Calculated properties

Task: estimate the HSE06 result for H_O in a-InSnO (In:Sn = 5:1) (mean over sites) (remark: a learned potential made the glass; not checked against measurements; in r2SCAN it would probably ionise first at most sites).
Answer: minimum single-hop migration barrier of H among metal sites, q = +1 1.62 eV

Q: What does r2SCAN on HSE06 geometries give for the (Be_Si–P_Si) defect complex in 4H-SiC (4H polytype, charge 0, spin 1/2, on the hexagonal site of Si and the quasi-cubic site of Si, about C1 symmetry, nucleus: P with 4 C at 1.78 to 1.84 Å, part of the defect, 4.51 Å from the atom with the most spin) (remark: the isotropic part lacks core polarization)?
A: The isotropic ³¹P hyperfine coupling constant is -0.19 MHz and the b(³¹P) (A∥ = a + 2b) is 1.06 MHz.

Q: What does r²SCAN give for a Ga atom (bonded to 5 O; 2.60 Å from the defect) at interstitial H (charge +1; as a hydroxyl; nearest metals Ga at 2.3 Å, Ga at 2.6 Å, In at 2.8 Å, Zn at 2.9 Å and In at 3.0 Å) in amorphous InGaZnO4 cooled from the melt at 3 K/ps (remark: such values missed their lab check; a learned potential made the glass; includes a lasting rearrangement of the glass; the sign means little, as η is near 1)?
A: The ⁷¹Ga C_Q is 5.8 MHz and the quadrupolar asymmetry parameter ηQ is 0.92.

Task: estimate the HSE06 result for the Zn_Ge defect in rutile GeO2 in P42/mnm, tetragonal (charge 0, spin 1, about Cs symmetry, nucleus: O with 2 Ge at 1.95 to 1.97 Å and 1 Zn at 2.09 Å, with the most spin).
Answer: atomic p spin population ρp (PAW sphere) 0.697 electrons

Task: estimate the ωB97M-V//r2SCAN+rVV10 result for the reaction Ga(CH3)3(g) + H* → Ga(CH3)2* + CH4(g) (exchange with a surface group; the molecule's C atom bonds to the surface group's H atom, and the rest of the molecule stays on the surface) at a surface N adatom on H-terminated GaN(0001)-(2×2) with N adatoms (1.05 nm² cell) (remark: not checked against measurements).
Answer: adsorption energy before reaction, E(adsorbed) − E(separated) -0.67 eV

Task: estimate the r2SCAN+rVV10 result for the reaction O-Ni(acac)* + H2 → O-NiH* + Hacac (co-reactant's ligand exchange; following O-H* + Ni(acac)2 → O-Ni(acac)* + Hacac; the grafted Ni is bonded to one O and one OH of the surface) on α-cristobalite SiO2(101) with 4.9 single silanols per nm² (1.63 nm² cell) (remark: this method missed its lab check on barriers).
Answer: energy barrier measured from the adsorbed state 1.42 eV, transition-state energy relative to the separated reactants 1.33 eV, backward barrier from the adsorbed products 0.26 eV and overall reaction barrier, maximum energy rise from any state to a subsequent state, including product desorption 2.23 eV

Task: estimate the r²SCAN result for a Zn atom (bonded to 4 O at 1.92 to 2.05 Å) in amorphous multicomponent oxide with In, Ga and Zn cations in a mole ratio of 1:4:1 (defect-free, quenched sample 6) (remark: such values missed their lab check; a learned potential made the glass).
Answer: C_Q(⁶⁷Zn) 23.7 MHz and quadrupolar asymmetry parameter ηQ 0.26

Q: What does rev-vdW-DF2//r2SCAN+rVV10 give for the reaction F* + H* → HF(g) (recombinative desorption) at an adatom and the nearest rest atom (Ge-F and Ge-H) on otherwise clean adatom-reconstructed Ge(111)-2×2 surface (1.66 nm² cell) (remark: not checked against measurements)?
A: The reaction energy to the separated products is 0.87 eV, the ΔE(ads. products), pre-desorption reaction energy is 0.61 eV and the E_des (product) is 0.26 eV.

Q: What does r2SCAN+rVV10 give for the reaction O-H* + MoO2Cl2 → O-MoO2Cl* + HCl (first ligand exchange) on monoclinic ZrO2(-111) bearing 2.3 terminal OH, 2.3 bridging OH and 2.3 H2O per nm² (hydroxylated) (1.33 nm² cell)?
A: The highest occupied level of the slab relative to the vacuum level before the reaction is -6.65 eV and the energy of the slab's lowest unoccupied state relative to the vacuum level before reaction is -2.17 eV.

Task: estimate the PBEsol result for diffusion of the Ni self-interstitial along the coincidence interface of Si-terminated NiSi2(111) with O-terminated α-quartz SiO2(0001) (matched at 7:4 surface cells, rotated by 19.1°, SiO2 strained by 2.4% and 2.4%) (remark: the same calculation in r2SCAN missed its lab check; an idealized interface).
Answer: energy barrier to migration along [-101] 1.73 eV and energy barrier to migration along [1-21] 1.73 eV

Q: What does HISS give for interstitial O near the interfaces of the Si(001)/SiO2/Hf0.5Zr0.5O2 stack (1.5 Å into the amorphous SiO2 from interface 2, the first interface of SiO2 with Hf0.5Zr0.5O2, bonded to 1 O + 1 Si at charge 0, bonded to 2 Si at charge -2) (remark: one site in one model; one charge is only metastable; not converged with the cell's size; the same calculation in HSE06 missed its lab check)?
A: The (0/-2) charge transition level above the Si VBM is -0.42 eV.

Task: estimate the PBEsol ΔSCF on HSE06 geometries result for an O atom (bonded to 1 Si at 1.62 Å and 2 Al at 1.81 to 2.09 Å; 3.1 Å from the defect's centre; 3.1 Å into the amorphous Al2SiO5 from the interface at the Ga face (0001) of GaN) at a Ga dangling bond (backed by three N) with added OH (charge 0; 0.2 Å into the amorphous Al2SiO5 from the interface at the Ga face (0001) of GaN) in a stack of Al2SiO5 on GaN(0001) (remark: atoms' shifts narrowly missed their lab check; one small model of the interface).
Answer: EB(O 1s, with defect) − EB(O 1s, same atom without defect) 0.46 eV, initial-state part of the defect-induced O 1s BE shift (same atom, with vs. without the defect) 0.53 eV and screening part of the defect-induced O 1s core-level shift (same atom, with vs. without the defect) -0.07 eV

Task: estimate the harmonic transition-state theory on r2SCAN+rVV10//rev-vdW-DF2 result for the reaction CH3* → CH2* + H* on Si-terminated IrSi(011) (axes b < a < c) precovered with 8.9 CH3 per nm² (1.57 nm² cell) (remark: the same calculation in rev-vdW-DF2 missed its lab check on clean surfaces' barriers; the layer has a lower arrangement that the search missed).
Answer: log₁₀ of the forward rate constant kf (s⁻¹) at 200 °C 9.3, log₁₀ of the forward rate constant kf (s⁻¹) at 300 °C 10.0, log₁₀ of the forward rate constant kf (s⁻¹) at 400 °C 10.4 and lg(k_rev/s⁻¹) at 300 °C, site-normalised, unit coverages 4.0

Q: What does r2SCAN ΔSCF on r2SCAN+rVV10 geometries give for an N atom (bonded to 2 C and Si, and to Si of the surface) of intact adsorbed SiH3(NMe2) on clean CoSi2(111) surface with Si–Co–Si trilayer termination (coverage 0.91 per nm²) (remark: not checked against measurements; at best metastable, as a reacted form is lower)?
A: The core-level N 1s binding-energy shift (relative to N bonded to 2 C and Si in gaseous SiH3(NMe2), after adding the adsorbate-free surface's work function) is 0.83 eV, the initial-state part of the N 1s shift (relative to N bonded to 2 C and Si in gaseous SiH3(NMe2), after adding the adsorbate-free surface's work function) is 3.54 eV and the final-state (screening) part of the N 1s shift (relative to N bonded to 2 C and Si in gaseous SiH3(NMe2), after adding the adsorbate-free surface's work function) is -2.71 eV.

Task: estimate the r2SCAN on HSE06 geometries result for the Mn_Zn defect in zinc oxide (ZnO) (charge 0, spin 5/2, about C3v symmetry, nucleus: Zn with 4 O at 1.97 to 1.98 Å, 3.23 Å from the atom with the most spin, mean of 9 alike) (remark: the isotropic part lacks core polarization).
Answer: isotropic hyperfine coupling constant of ⁶⁷Zn 0.96 MHz and b(⁶⁷Zn) (hyperfine convention A∥ = a + 2b) 0.14 MHz

Task: estimate the r²SCAN result for a Ru atom (bonded to 1 O at 1.93 Å and 9 Ru at 2.55 to 2.77 Å; bonded to the added O; 4.1 Å into the electrode from the electrode's other outer plane) at interstitial O (3.5 Å into the electrode from the electrode's outer plane) in a stack of Ru(0001)/amorphous SiO2/Ru(0001) with an excess of 1.1 O atoms nm⁻² (remark: one small model of the interface).
Answer: ground-state Bader charge of Ru 0.24 e

Task: estimate the r2SCAN+rVV10 result for antipolar orthorhombic (Pbca) ZrO2 with Ga on 6.25% of the cation sites and V on 6.25% of the cation sites (stress-free, one quasi-random Zr28Ga2V2O64 cell).
Answer: effective coordination number of oxygen 3.3 and mean bond distance of O to its bonded neighbours 2.110 angstrom

Q: What does r²SCAN give for GaAs (F-43m) with Sb on 3.12% of the As sites (6.9×10²⁰ cm⁻³) (periodic array of neutral dopants, at the undoped r2SCAN lattice, site symmetry -43m) (remark: not checked against measurements)?
A: The avg. NN bond length at the Sb atom is 2.581 angstrom, the displacement of the Sb atom from its ideal lattice site is 0.00 angstrom and the average distance from the original host atom to its nearest neighbors before substitution is 2.454 angstrom.

Task: estimate the LAK on r2SCAN geometries result for an In atom (bonded to 6 O; 2.78 Å from the defect) at interstitial H (charge +1; as a hydroxyl; nearest metals Ga at 2.4 Å, Ga at 2.4 Å, Ga at 2.4 Å, In at 2.8 Å and In at 2.9 Å) in amorphous In-Ga-O with In:Ga = 2:1 (remark: such values missed their lab check, which had only other elements; a learned potential made the glass).
Answer: C_Q (e²qQ/h) of ¹¹⁵In -175 MHz

Task: estimate the r2SCAN+rVV10 result for a single palladium atom on the (100) face of silver.
Answer: nearest-neighbor Ag distance at the lowest-energy site 2.65 angstrom, vertical distance above the outermost atom of the clean surface, at the minimum-energy site 1.61 angstrom, atoms-in-molecules (AIM) charge at the lowest-energy site -0.21 e and adatom local spin magnetic moment, magnitude, by Hirshfeld analysis at the energetically most favorable site 0.00 Bohr magnetons

Q: What does DD-PBE0 on HSE06 geometries give for the (Ga_Al–La_Al) defect complex in corundum (Al2O3) (charge +2, spin 1, about C1 symmetry, nucleus: Ga with 5 O at 1.82 to 2.13 Å, part of the defect, 2.37 Å from the atom with the most spin) (remark: the isotropic part lacks core polarization)?
A: The isotropic hf interaction constant a of ⁶⁹Ga is -29.2 MHz and the dipolar hyperfine coupling T(⁶⁹Ga) (A∥ = A_iso + 2T) is -1.13 MHz.

Task: estimate the PBE0-D3(BJ)/SMD//B3LYP-D4 result for the aqueous cleavage of the Si-Si bond of SiH(SiH3)(OH)-SiH3 (a cluster model of silicon) by HF with H3O⁺ (3 further explicit waters, etchant at 1 mol/L, its parts already together, associative path) (remark: this method missed its lab check; the change with temperature is unreliable).
Answer: per-bond log10 TST rate (rate in s⁻¹) for 1 M preassociated etchant at T = 80 °C -5.1

Q: What does RPBE//rev-vdW-DF2 give for the surface reaction CH3C(O)O_ads → CH2C(O)O_ads + H_ads on single-crystal Pt(111)?
A: The activation energy from the adsorbed reactant is 1.87 eV.

Q: What does optB88-vdW//rev-vdW-DF2 give for Ni(tmeda)Cl2 adsorbed on Ni/Si-terminated NiSi(111) precovered with 7.8 Ni per nm² (1.54 nm² cell, tmeda: tetramethylethylenediamine) (remark: the same calculation in rev-vdW-DF2 missed its lab check on clean surfaces; an adsorbed state may be short-lived; it may split as it lands)?
A: The Ead (negative = bound) is -2.91 eV.